Computed values

3C-SiC (space group F-43m), Cu on C's site, charge +2, 1 unpaired electron | HSE06 (remark: rough, as its electronic state depends on the k-points) | distance from Cu to Si (the 3 nearest Si): 2.20 Å | stretching force constant between Cu and Si (the 3 nearest Si): 8.9 eV/Å² | distance from Cu to Si (the 4th nearest Si): 2.20 Å | stretching force constant between Cu and Si (the 4th nearest Si): 9.7 eV/Å²